Calculated properties

DFT (r2SCAN) run on Ag8Ge (I4/mmm) finished: density of states within about 0.4 eV of the Fermi energy = 0.264 states/eV per atom, highest Γ-point phonon frequency of the simulation cell = 142.6 cm^-1
rSCAN run on hafnium monosulfide (HfS) (P63/mmc) finished: density of states within about 0.2 eV of the Fermi energy = 0.288 states/eV per atom, mean magnitude of the group velocity on the Fermi surface = 5.162 10⁵ m/s
WC run on CrHfSi2C4 (P3m1), cell parameters taken from HfMoSi2C4 finished: density of states within about 0.2 eV of the Fermi energy = 0.193 states/eV per atom, spin polarisation of the electronic states near the Fermi level = -1.29 %, maximum atom-resolved spin moment = 1.548 μB
hybrid DFT (HSE06) run on InNaCs2H6 (Fm-3m), P = 4.5 GPa finished: calculated band gap Eg = 2.47 eV
DFT-PBEsol run on WNaCsCl6 (P312) finished: formation energy from the elements = -1.31 eV per atom
DFT (r2SCAN) run on SrBa2H3O3Br3 (R3), +2% strain along the [11-20] axis, no transverse cell relaxation finished: lowest zone-center optical phonon frequency (negative if imaginary) = 42.08 cm^-1, mean electronic dielectric constant ε∞ = 2.999, mean long-wavelength refractive index = 1.732
MACE-MPA-0 (machine-learned potential) run on NiCo2W (P4/mmm) finished: mean atomic volume = 11.7 Å^3/atom
r2SCAN+rVV10+SOC run on ordered Cd0.25Mg0.75Te0.25S0.25Se0.5 (Amm2) (remark: doubtful: it includes the strain energy of another functional's geometry) finished: formation energy from the elements = -1.20 eV per atom
r2SCANh run on Al5PAs2Sb2 (Imm2) finished: mean atomic volume = 24.7 Å^3/atom
DFT (LDA) run on HfIn2O5 (Cmcm) finished: calculated minimum direct band gap = 2.510 eV
r2SCAN+D4 run on H2AlI5 (P1) finished: formation energy from the elements = -0.58 eV per atom
hybrid DFT (HSE06) run on Ga2SiSe (I-42d), on the lattice of Ga2SiTe finished: calculated minimum direct band gap = 1.182 eV
DFT (r2SCAN) run on SnSr3Se4 (Pm-3m) finished: harmonic mean of the directional hole effective masses = 0.076 m0
DFT (LDA) run on rutile-type iridium oxide, [110] axis strained uniaxially by -2% finished: density of states within about 0.2 eV of the Fermi energy = 0.458 states/eV per atom, strain energy = 7.007 meV per atom, tension-positive uniaxial stress = -10.65 GPa
DFT-PBEsol run on CaAuAgSiGe (C2221) finished: mean atomic volume = 19.1 Å^3/atom
PET-OMAD-S (machine-learned potential) run on BaAs3 (C2/m), (001) in-plane biaxial strain of -0.8% finished: mean atomic volume = 26.6 Å^3/atom